Computed values

When P63/mmc Re(10-10) on Fm-3m CaS(100) is calculated with r2SCAN+rVV10 (remark: this method failed a lab check: work of separation), the work of separation is 1.21 J/m².

We ran r2SCAN+rVV10 on WP2(010) (Cmc21) deposited on TaB2(10-11) (P6/mmm) and found that its work of separation is 1.43 J/m², its shortest distance across is 1.94 Å and its contact potential is 0.569 eV.